rev-vdW-DF2//r²SCAN+rVV10 gives XeF₂ on α-cristobalite SiO₂(101) with 4.9 single silanols per nm² (associative (non-dissociative) adsorption at 0.61 nm⁻²) (remark: the same calculation in r2SCAN+rVV10 missed its lab check; at best metastable, as a reacted form is lower in r2SCAN+rVV10) an adsorption energy (negative if bound) of -0.52 eV.